Calculated properties

cubic KCdIrH6 (F-43m) / BLYP+D3(BJ)+SOC (remark: doubtful: the cell is unstable against strain in DFT) / elastic constant C11: 80.97 GPa / elastic constant C12: 31.36 GPa / elastic constant C44: -9.18 GPa
trigonal SP2O6F2 (P-3) / SevenNet-l3i5+D3(BJ) (machine-learned potential) / elastic constant C11: 59.88 GPa / elastic constant C12: 62.35 GPa / elastic constant C13: 14.12 GPa / elastic constant C33: 35.27 GPa / elastic constant C44: 4.65 GPa
tetragonal YGa3Al2N6 (P-4m2) / DFT-PBEsol (remark: doubtful: the cell is unstable against strain in DFT) / elastic constant C11: 328.3 GPa / elastic constant C12: 53.92 GPa / elastic constant C13: 140.3 GPa / elastic constant C33: 237.6 GPa / elastic constant C44: -85.61 GPa
rhombohedral LaBr2I (R-3m) / rVV10 (remark: doubtful: the cell is unstable against strain in DFT) / elastic constant C11: 45.15 GPa / elastic constant C12: 57.38 GPa / elastic constant C13: 13.61 GPa / elastic constant C33: 25.82 GPa / elastic constant C44: 10.13 GPa
rhombohedral AgYSSe (R3m) / MACE-MPA-0 (machine-learned potential) / elastic constant C11: 90.08 GPa / elastic constant C12: 38.14 GPa / elastic constant C13: 32.37 GPa / elastic constant C33: 55.72 GPa / elastic constant C44: 0.29 GPa
tetragonal SrMg2PAs (I4mm) / PET-OMAD-S (machine-learned potential) / elastic constant C11: 113.5 GPa / elastic constant C12: 14.22 GPa / elastic constant C13: 13.36 GPa / elastic constant C33: 89.14 GPa / elastic constant C44: -1.57 GPa
tetragonal ordered Sn0.5Si0.5P (I-42d) / DFT-PBEsol (remark: doubtful: the cell is unstable against strain in DFT) / elastic constant C11: 112.0 GPa / elastic constant C12: 71.97 GPa / elastic constant C13: 40.22 GPa / elastic constant C33: 49.51 GPa / elastic constant C44: 23.80 GPa
rhombohedral BaSb2O4 (R-3m) / rVV10 (remark: doubtful: the cell is unstable against strain in DFT) / elastic constant C11: 84.78 GPa / elastic constant C12: 90.18 GPa / elastic constant C13: 25.09 GPa / elastic constant C33: 53.75 GPa / elastic constant C44: -4.25 GPa
trigonal AgInRuH6 (P312) / DFT-PBEsol (remark: doubtful: the cell is unstable against strain in DFT) / elastic constant C11: 153.1 GPa / elastic constant C12: 90.36 GPa / elastic constant C13: 29.45 GPa / elastic constant C33: 88.30 GPa / elastic constant C44: -5.86 GPa
In3AlTe6 (R3) / MACE-MPA-0 (machine-learned potential) / elastic constant C11: 53.33 GPa / elastic constant C12: 48.45 GPa / elastic constant C13: 27.11 GPa / elastic constant C33: 51.18 GPa / elastic constant C44: -3.58 GPa
rhombohedral SrFeF6 (R-3) / CHGNet 0.3.0 (machine-learned potential) / elastic constant C11: 24.43 GPa / elastic constant C12: 16.22 GPa / elastic constant C13: 15.16 GPa / elastic constant C33: 35.93 GPa / elastic constant C44: 12.94 GPa
hexagonal SrNiO3 (strontium nickelate) (P6_3mc) / PBEsol+U / elastic constant C11: 178.1 GPa / elastic constant C12: 54.93 GPa / elastic constant C13: 21.19 GPa / elastic constant C33: 201.2 GPa / elastic constant C44: -0.47 GPa